DFT results

With r2SCAN+rVV10, we obtain for CsTl2HgBr6 (Cm) an electric field gradient (EFG) V_zz at cesium nuclei of 3.24 ×10²¹ V/m², a Cs-site field-gradient asymmetry parameter of 0.72, a magnitude of the Cs quadrupole coupling constant of 0.269 MHz, a highest-frequency Cs NQR line of 0.054 MHz, an electric field gradient (EFG) V_zz at thallium nuclei of -19.6 ×10²¹ V/m² and a Tl-site field-gradient asymmetry parameter of 0.41.